Task: estimate the r2SCAN+rVV10 result for the etch step (*Si)SiF3 + H2O(g) → *SiH + SiF3(OH)(g) (H2O breaking the last Si-Si back bond; once the site has reacted with 2 F2) on Si(110), with one F on each top Si atom (1.25 nm² cell).
Answer: Si-O distance at the transition state (a bond that the reaction forms) 1.76 Å, Si-H distance at the transition state (a bond that the reaction forms) 3.89 Å, oxygen–hydrogen separation in the transition state for the bond that breaks 0.99 Å and scissile Si–Si bond length in the transition-state geometry 3.04 Å